## amorphous InGaZnO4 quenched at 270 K/ps, O atom (neighbours Zn at 1.89 Å (which has 4 O), Zn at 1.97 Å (5 O), In at 2.09 Å (6 O)), defect-free, quenched sample 2, 1 eV broadening, energy scale calibrated to ZnO's measured peak
LAK with a full core hole on r2SCAN geometries results
remark: not checked against measurements; a learned potential made the glass
oxygen K-edge photoabsorption cross section at peak 1 of 3: 0.81 Mb
O K-edge XANES peak height (absolute cross section, 2nd of 3 peaks): 0.89 Mb
O K-edge NEXAFS cross section at the 3rd of 3 maxima: 0.39 Mb

## monoclinic HfO2 (space group P21/c, #14), F dopant on an O site, on the O site with 3 Hf neighbours at a mean 2.08 Å, net spin 1 μB at charge 0 and 0 μB at charge -1
HISS + one-dimensional multiphonon theory with HSE06 coupling results
remark: a lower electronic state was found; near or past the s-wave limit, so it only shows fast capture; such values missed their lab check badly, and real capture can be far faster
σn(T = 300 K) for direct multiphonon capture of an electron at a defect of charge 0: 5.7e-16 cm²

## the gas-phase dissociation SrH2⁺ (rearranged) → SrH + H⁺
ωB97M-V//ωB97X-D3(BJ) results
remark: not checked against measurements
reaction energy for dissociation at 0 K: 10.45 eV

## the reaction CH3N(C)CH2CNCH3* → CH3N(C)CH2CNCH2* + H* on Co(0001)
harmonic transition-state theory on RPBE//rev-vdW-DF2 results
log10 of the rate constant of the forward reaction in s⁻¹ at 200 °C: 0.1
log10 of the rate constant of the forward reaction in s⁻¹ at 300 °C: 2.3
log10 of the rate constant of the forward reaction in s⁻¹ at 400 °C: 3.9
log10 of the reverse rate constant in s⁻¹ at 300 °C, per site at unit coverages: 7.9

## Ge(111), with one H on each top Ge atom, etch step (*Ge)SiHF2 + H2O(g) → *GeH + SiHF2(OH)(g) (H2O breaking the last Si-Ge back bond), 1.25 nm² cell
HSE06-D3(BJ)//r2SCAN+rVV10 with a ωB97M-V cluster correction results
remark: not checked against measurements
E_ads = E(surface + reactant) − E(surface) − E(reactant): -0.25 eV
reaction energy from separated reactants to separated products: -0.87 eV
reaction energy ΔEr (free reactants to adsorbed products, desorption excluded): -1.08 eV
desorption energy of the gas-phase product: 0.21 eV

## Si (space group Fd-3m, #227), ordered alloy with Ge on 1 of 32 Si sites, neutral Si31Ge cell of symmetry I-43m, in tension along [111], other stresses relaxed
DFT (r2SCAN) results
remark: not checked against measurements; earlier instabilities weren't tested
tensile σ_ideal (first true-stress peak): 21.1 GPa
engineering strain corresponding to the ideal tensile strength: 17.5 %
relative change in theoretical tensile strength σth vs. the pure host: -1.2 %

## surface reaction C2H4_ads → CH2CH_ads + H_ads on single-crystal W(110)
optB88-vdW//rev-vdW-DF2 results
remark: the same calculation in rev-vdW-DF2 missed its lab check
Ea from the adsorbed reactant: 0.34 eV
transition-state energy referenced to the vapor-phase reactant: -1.36 eV

## ZrO2 (space group Pca21), Na on Zr's site
hybrid DFT (HSE06) results
remark: the host's gap may be too narrow
trap level Et − Ev (0/1−): 1.08 eV
trap depth Ec − Et (0/1−): 4.45 eV
trap level Et − Ev (1−/3−): 1.52 eV
trap depth Ec − Et (1−/3−): 4.01 eV

## α-cristobalite SiO2(101) surface with a single-silanol density of 4.9 nm⁻², reaction O-GaMe2* + H2O → O-GaMe(OH)* + CH4 (co-reactant's ligand exchange; following O-H* + GaMe3 → O-GaMe2* + CH4; the grafted Ga is bonded to one O and one OH of the surface), 1.63 nm² cell
transition-state theory on rev-vdW-DF2//r2SCAN+rVV10 results
remark: r2SCAN+rVV10 missed its lab check on barriers
log10[k(300 °C)/s⁻¹], starting from the adsorbed state: 2.7
log10[k(400 °C)/s⁻¹], starting from the adsorbed state: 4.0

## amorphous oxide with a metal composition of In:Ga:Zn = 1:1:4, O atom (neighbours Zn at 1.91 Å (which has 4 O), Zn at 1.99 Å (4 O), Zn at 2.06 Å (4 O), In at 2.17 Å (6 O)), defect-free, quenched sample 2
HSE06 ΔSCF on r2SCAN geometries results
remark: not checked against measurements; a learned potential made the glass
XPS chemical shift ΔEb of the O 1s level relative to its mean in the defect-free film: 0.26 eV

## gas-phase dissociative electron attachment e⁻ + Mo(NtBu)2F2 → Mo(NtBu)2F + F⁻
PBE0-D3(BJ)//ωB97X-D3(BJ) results
remark: not checked against measurements
Eth (thermochemical, 0 K): 2.14 eV

## reaction Ir(C2H4)2(Cp)* + O* → Ir(C2H4)2* + cyclo[CH(O)CHCHCHCH]* on Ir(211)
optB88-vdW//rev-vdW-DF2 results
remark: this method puts whole depositions too far uphill
ΔE_rxn (species adsorbed separately): -1.15 eV

## bixbyite O3Y2, pair made of a N dopant on an O site and a F dopant on an O site, in its lowest form at each charge
hybrid DFT (HSE06) results
remark: the pair may not be bound; the supercell may bias an open shell's anisotropy; not checked against measurements
E_f(strained) − E_f(unstrained) for q = +3 at EF = E_VBM, hydrostatic ΔV/V0 = -1.5%: 110 meV
E_f(strained) − E_f(unstrained) for q = +3 at EF = E_VBM, hydrostatic ΔV/V0 = +1.5%: -116 meV
change in defect formation energy at -2% biaxial strain in the (001) plane, most favorable orientation, charge state +3, Fermi level at the VBM: 6 meV
change in defect formation energy at +2% biaxial strain in the (001) plane, most favorable orientation, charge state +3, Fermi level at the VBM: -123 meV
change in defect formation energy at -1% strain under uniaxial stress along [110] for charge state +3, most favorable orientation, Fermi level at the VBM: -29 meV
change in defect formation energy at +1% strain under uniaxial stress along [110] for charge state +3, most favorable orientation, Fermi level at the VBM: -44 meV

## CCHCO on Rh(111)
rev-vdW-DF2 results
remark: this method missed its lab check
ΔE_form with CH4, H2O and H2 gases as the energy reference: 3.71 eV

## MoSi2 (space group I4/mmm), Zn on Si's site
PBEsol + defect scattering theory results
remark: not checked against measurements; only the initial slope, as a whole at.% may add far less; may not be converged with the cell's size
direction-averaged residual resistivity per atomic percent in the dilute limit: 37.8 μΩ cm per at.%

## amorphous In-Ga-Zn oxide (In:Ga:Zn = 3:2:1), In atom (neighbours O at 2.10, 2.11, 2.12, 2.14 and 2.23 Å; nearest metal Ga at 3.05 Å; 2.47 Å from the defect) at interstitial H (charge 0; as H on metal; nearest metals Ga at 1.9 Å, In at 2.4 Å, In at 2.5 Å, In at 2.6 Å and Ga at 2.9 Å)
HSE06 on r2SCAN geometries results
remark: a learned potential made the glass; this method's Ga and In couplings were 30 to 70% too small in two measured radicals; the isotropic part lacks core polarization; this form is never the stable one in HSE06
¹¹⁵In isotropic hyperfine coupling constant: -133 MHz
principal hyperfine parameter Aii of ¹¹⁵In (smallest in magnitude): -131 MHz
principal value of A(¹¹⁵In) with the second-largest magnitude: -133 MHz
¹¹⁵In hyperfine coupling tensor principal component (largest in magnitude): -135 MHz

## amorphous ternary oxide containing indium and gallium in a mole ratio of 2 to 1, O atom (of a hydroxyl; neighbours In at 2.08 Å (which has 4 O), In at 2.14 Å (6 O); H at 1.025 Å; 1.03 Å from the defect) at an O vacancy holding two H (charge +2; as one H on metal and a hydroxyl; the missing O was bonded to 3 In and 1 Ga; nearest metals In at 2.1 Å, Ga at 2.1 Å, In at 2.4 Å, In at 2.6 Å and In at 3.3 Å)
LAK ΔSCF on r2SCAN geometries results
remark: a learned potential made the glass; without the cell's charged background, about 0.2 eV higher per unit of positive charge
XPS chemical shift ΔEb of the O 1s level relative to its mean in the defect-free film: 1.19 eV

## one zinc atom on an unsupported, defect-free monolayer of 1T-HfS2, at the transition state for passing through
r2SCAN+rVV10 results
remark: the spin state depends on the k-mesh
Zn magnetic moment (Hirshfeld): 0.00 μB
net magnetic moment (spin): 0 μB

## amorphous Si3N4 film surface with NH2 and NH site densities of 4.3 and 4.3 nm⁻², respectively, reaction Ru(PhEt)(Et-chd) → Ru(PhEt)* + Et-chd (Ru(PhEt)(Et-chd) = (1-ethyl-1,4-cyclohexadiene)(ethylbenzene)ruthenium) at a full inhibitor layer of acetic acid (bound by AcOH + NH2* → C2H3O2* + NH3; 4.3 per nm²), 1.16 nm² cell
rev-vdW-DF2//r2SCAN+rVV10 results
remark: not checked against measurements; a spectator ligand has slipped on or left its metal; its edge-sharing tetrahedra may be unusually reactive; one patch of a glass that a learned potential made; the separated products may be too high; the slab has a lower form
reaction energy from the separated reactants to the separated products: 2.32 eV

## amorphous oxide with a metal composition of In:Ga:Zn = 4:2:3, Zn atom (bonded to 5 O; 2.22 Å from the defect) at interstitial H (charge -1; as a hydroxyl; nearest metals Ga at 2.2 Å, Zn at 2.2 Å, Ga at 2.5 Å, Zn at 2.6 Å and In at 3.1 Å)
DFT (r2SCAN) results
remark: not checked against measurements; a learned potential made the glass; metals trap two of the electrons, and in HSE06 such forms are almost never as stable as charge +1; includes a lasting rearrangement of the glass; without the cell's charged background, about 0.2 eV higher per unit of positive charge; with the core hole its sign may differ
Zn 1s binding energy shift without final-state effects, relative to the Zn average in the defect-free film: -0.03 eV
Zn 1s binding energy shift without final-state effects, relative to the same atom in the absence of the defect: 0.21 eV

## IrAl (space group Pm-3m), Al vacancy
r2SCAN + transition-state theory with r2SCAN vibrations results
remark: this method missed its lab check on diffusion in compounds
log10(D_defect / cm² s⁻¹) at 300 °C: -22.9

## gas-phase reaction BiH2(OH) → BiH + H2O
transition-state theory on CCSD(T)//PBE0-D3(BJ) results
remark: not checked against measurements; the products need a change of spin
log10 k∞ (s⁻¹) at 200 °C: -3.7
log10 k∞ (s⁻¹) at 300 °C: -0.7
log10 k∞ (s⁻¹) at 400 °C: 1.4

## the reaction SiI3N(C(CH3)(NCH(CH3)2))(CH(CH3)2)* → SiI2N(C(CH3)(NCH(CH3)2))(CH(CH3)2)* + I* on Si-terminated NiSi2(111)
r2SCAN+rVV10//rev-vdW-DF2 results
remark: the same calculation in rev-vdW-DF2 missed its lab check; the barrier may be too low, as DFT didn't follow the whole path
transition-state energy referenced to the vapor-phase reactant: 0.05 eV

## BH2Cl adsorbed on Mo(111)
detailed balance with unit sticking on r2SCAN+rVV10//rev-vdW-DF2 results
remark: the same calculation in rev-vdW-DF2 missed its lab check on binding energies; some starts fell apart, so it may be short-lived
log10 k_des(200 °C) in s⁻¹: -12.7
log10 k_des(300 °C) in s⁻¹: -7.6
log10 k_des(400 °C) in s⁻¹: -4.1

## bixbyite In2O3 (space group Ia-3, #206), pair made of a Si dopant on an In site and a N dopant on an O site, charge +1, spin 1/2, on the In site with 6 O at a mean 2.19 Å, about C1 symmetry, nucleus: In with 5 O at 2.13 to 2.40 Å and 1 N at 2.14 Å, 2.14 Å from the atom with the most spin
r2SCAN on HSE06 geometries results
remark: this charge is never the stable one; the isotropic part lacks core polarization
isotropic hyperfine coupling constant a_iso for ¹¹⁵In: -210 MHz
b(¹¹⁵In) (A∥ = a + 2b): -4.73 MHz

## amorphous Al2O3 surface with OH at an areal density of 7.2 nm⁻², C atom (bonded to 3 H and Si; C-Si 1.84 Å) of intact adsorbed SiMe2(NMe2)2, coverage 0.90 per nm²
r2SCAN on r2SCAN+rVV10 geometries results
remark: one small patch, and a learned potential made the glass; the surface is metastable, as it has a lower form
ground-state q_Bader(C): -0.80 e
final-state partial charge on C from Bader analysis, including the charge of the core hole: -1.44 e
number of electrons gained by the adsorbate on core-hole formation from Bader analysis, which overestimates the charge transfer: 0.09

## unsupported 5-cation-layer Hf0.5Zr0.5O2 (101) slab cleaved from the tetragonal P42/nmc phase, indexed on a 3.6 × 3.6 × 5.2 Å cell, Hf and Zr in alternate planes, with 3 NH3 taken up on each face per 45 Å² cell
r2SCAN on r2SCAN+rVV10 geometries results
remark: not checked against measurements; it may have no barrier to the lower form; some molecules are loosely bound and turn easily; sensitive to the arrangement of H; only metastable
magnitude of the vacuum potential step across the slab: 0.37 eV

## trivalent silicon defect (neighbors: 2 Ge + 1 O) near the interface of Si-lattice-matched strained Si0.75Ge0.25(001) with a HfO2-on-SiO2 dielectric, 0.4 Å into the Si0.75Ge0.25 from interface 4, the lower (001) face of Si0.75Ge0.25 against SiO2, total charge 0, reaction: Si-H → bare Si + H in a nearby bond
DFT (r2SCAN) results
remark: one path at one site in one model; the bonds that change differ from those named; only H's modes are counted; the same calculation in HSE06 missed its lab check
change in forward barrier height due to zero-point energy, for hydrogen: -0.069 eV
ΔE_ZPE‡ (forward, D): -0.048 eV
zero-point contribution to the barrier of the back reaction with hydrogen: -0.078 eV
zero-point shift of the backward barrier, ²H: -0.055 eV
ΔE_ZPE (reaction, H): 0.010 eV
ZPE(final state) − ZPE(initial state), D isotope: 0.007 eV

## GaAs (space group F-43m), B on Ga's site at the antiphase boundary on (110), after sliding sideways from the ideal structure, charge 0
r2SCAN (VASP) results
QTAIM charge of B in the site adjacent to the fault plane: 0.0 e
minimum B–As separation for the site nearest the fault plane: 2.155 angstrom
off-center displacement of B at the site closest to the fault plane: 0.09 angstrom
net atomic charge of B from Bader analysis, far from the fault: 0.2 e
shortest nearest-neighbour distance d(B–As) at a site remote from the fault: 2.160 angstrom
off-site shift Δr(B) at a site remote from the fault: 0.01 angstrom

## Te-doped 4H-SiC (P6₃mc, 1.0×10²¹ cm⁻³, 2.08% of C sites substituted), periodic array of neutral dopants, site beside 4 Si (hexagonal), at the undoped r2SCAN lattice, site symmetry m
DFT (r2SCAN) results
remark: not checked against measurements; another form is close in energy, and other methods may prefer it
strain along the c axis if the cell were allowed to relax: 0.714 %
relative change in lattice parameter perpendicular to c at zero stress: 0.742 %
relative change in lattice parameter per unit dopant concentration: 7.27 Å3
computed band gap change due to dopant-induced lattice strain alone: 0.003 eV

## a Ge dangling bond (backed by three Ge) near the interface of GeO2 on Ge(001), 0.9 Å into the Ge from interface 1, total charge 0, reaction: Ge-H + H2O → Ge-OH + H2
RPBE + transition-state theory with a kT/h prefactor results
remark: one path at one site in one model; the products have a lower arrangement; not checked against measurements
log10(k_reverse [s⁻¹]) at 125 °C, incl. ZPE: 4.1
log10(k_reverse [s⁻¹]) at 400 °C, incl. ZPE: 8.0

## bond scission in CH3NH2* yielding CH3NH* + H* on Si-terminated TiSi(210) (axes chosen so that b < c < a)
RPBE//rev-vdW-DF2 results
remark: not checked against measurements
ΔE_rxn (species adsorbed separately): 0.45 eV